Simulation summary

As<sub>2</sub>Cs<sub>2</sub>In<sub>2</sub>O in No. 12, (110) face, 12.1 Å thick film
functional: MS-PBEl
electron affinity: 2.0 eV

Cd2Zn2Se3Te in R3m, (11-20) surface, 8.4 Å film
functional: r²SCAN
electron affinity: 3.9 eV

In8TeS2Se5, sheet
functional: PBEsol
remark: doubtful
electron affinity: 4.3 eV

As<sub>4</sub>BeGe<sub>2</sub>Zn in No. 82, (100) face, 11.0 Å thick film
functional: r2SCAN+D3(BJ)-ATM
electron affinity: 4.3 eV

B4PAs2Sb in Cm, (010) surface, 3.4 Å film
functional: HSE06
electron affinity: 3.9 eV

SSeZr in No. 10, 2D sheet, number of layers: 1
functional: HSE06+D3
electron affinity: 5.1 eV

In<sub>3</sub>S<sub>6</sub>Sc in No. 11, (010) face, 5.7 Å thick film
functional: vdW-DF2
electron affinity: 5.6 eV

HgMgS<sub>2</sub>, (010) surface slab, ~9 Å thick, indexed on the ordered crystal's axes, outermost Hg replaced by Cd
functional: vdW-DF3-opt1
electron affinity: 4.7 eV

BaO<sub>3</sub>Sn<sub>2</sub> in No. 15, (110) face, 15.0 Å thick film
functional: HSE06
electron affinity: 3.0 eV

ZrS2 in Fd-3m, (001) surface, 10.3 Å film
functional: r2SCAN+SOC
electron affinity: 5.2 eV

monazite-type O<sub>4</sub>PbSe, (001) face, 10.5 Å thick film
functional: mBEEF
electron affinity: 4.0 eV

BaF<sub>6</sub>Sn in No. 225, (001) face, 4.5 Å thick film
functional: HSE06
electron affinity: 2.3 eV

MgPbSe<sub>3</sub>Sn in No. 156, (11-20) face, 10.3 Å thick film
functional: PBEsol
electron affinity: 3.9 eV

SnO2 in Pnma, (001) surface, 16.9 Å film
functional: MVS
electron affinity: 6.2 eV
lab value: SnO2 (P42/mnm): electron affinity 4.9 eV

InGaP2 in P3m1, (11-20) surface, 8.0 Å film
functional: r²SCAN
electron affinity: 3.7 eV

hexagonal Na<sub>3</sub>P in No. 194, (10-10) face, 4.3 Å thick film
functional: HSEsol
electron affinity: 2.0 eV

InScSe<sub>3</sub>Zn in No. 11, (010) face, 5.8 Å thick film
functional: TASK
electron affinity: 2.9 eV

W2S3Te in C2/m, sheet, 1 layer
functional: HSE12s
remark: doubtful
electron affinity: 4.2 eV

K2TlBr3 in Immm, (001) surface, 13.9 Å film
functional: HSE06
electron affinity: 1.2 eV

AgO<sub>2</sub>Rb in No. 63, (100) face, 4.6 Å thick film
functional: r2SCAN+rVV10
electron affinity: 2.1 eV

S<sub>4</sub>SnTi in No. 14, (001) face, 9.1 Å thick film
functional: N12
electron affinity: 4.9 eV

LiAuC2 in P-6m2, (11-20) surface, 13.1 Å film
functional: HISS+SOC
electron affinity: 4.7 eV

K<sub>2</sub>Po in No. 225, (111) face, 9.6 Å thick film
functional: r2SCAN+D4
electron affinity: 1.5 eV

CaIMgSb in No. 166, 2D sheet, number of layers: 1
functional: rVV10
electron affinity: 3.7 eV